{"formula": "low quartz (SiO₂)", "case": "P atom occupying a Si lattice site neighboring H at an interstitial site, charge +1, spin 1/2, about C1 symmetry, nucleus: O with 2 Si at 1.62 Å, 3.22 Å from the atom with the most spin", "xc": "DFT-HSE06", "remark": "this charge is never the stable one", "PAW-sphere p spin population of the atom [electrons]": 0.007}
{"formula": "zircon-type HfSiO₄", "case": "Si-on-Hf antisite defect, charge -1, spin 1/2, about C1 symmetry, nucleus: O with 1 Si at 1.60 Å and 1 Hf at 2.15 Å, 2.41 Å from the atom with the most spin", "xc": "DFT-HSE06", "PAW-sphere p spin population of the atom [electrons]": 0.039}
{"formula": "monoclinic HfO₂", "case": "Si atom occupying a Hf lattice site neighboring an O vacancy, charge +1, spin 1/2, on the O site with 3 Hf at a mean 2.08 Å, about C1 symmetry, nucleus: O with 4 Hf at 2.11 to 2.30 Å, 2.11 Å from the atom with the most spin", "xc": "DFT-HSE06", "remark": "this charge is never the stable one", "PAW-sphere p spin population of the atom [electrons]": 0.007}
{"formula": "sinoite (Si₂N₂O)", "case": "O-on-N antisite defect neighboring H at an interstitial site, charge -1, spin 1/2, about C1 symmetry, nucleus: O with 2 Si at 1.66 to 1.76 Å, 1.76 Å from the atom with the most spin", "xc": "DFT-HSE06", "remark": "this charge is never the stable one", "PAW-sphere p spin population of the atom [electrons]": 0.150}
{"formula": "c-In₂O₃", "case": "Zn atom occupying an In lattice site neighboring an In vacancy, charge -1, spin 1/2, on the In site with 6 O at a mean 2.18 Å and the In site with 6 O at a mean 2.19 Å, about C1 symmetry, nucleus: O with 1 O at 1.31 Å and 1 In at 2.47 Å, with the most spin", "xc": "DFT-HSE06", "PAW-sphere p spin population of the atom [electrons]": 0.456}
{"formula": "monoclinic ZrO2", "sg": "P21/c", "case": "Ge on Zr's site, charge -1, spin 1/2, about C1 symmetry, nucleus: O with 1 Ge at 1.84 Å and 2 Zr at 2.10 to 2.17 Å, 1.84 Å from the atom with the most spin", "xc": "DFT-HSE06", "remark": "this charge is never the stable one", "PAW-sphere p spin population of the atom [electrons]": 0.063}
{"formula": "beta-Si₃N₄", "case": "Si-on-N antisite defect neighboring H at an interstitial site, charge +1, spin 1/2, on the N site with 3 Si at a mean 1.74 Å, about Cs symmetry, nucleus: N with 3 Si at 1.75 to 1.77 Å, 2.57 Å from the atom with the most spin, mean of 2 alike", "xc": "DFT-HSE06", "remark": "this charge is never the stable one", "PAW-sphere p spin population of the atom [electrons]": 0.081}
{"formula": "theta-Al₂O₃", "case": "Al vacancy, charge -1, spin 1, on the Al site with 4 O at a mean 1.77 Å, about C2h symmetry, nucleus: O with 2 Al at 1.89 Å, with the most spin, mean of 2 alike", "xc": "DFT-HSE06", "PAW-sphere p spin population of the atom [electrons]": 0.711}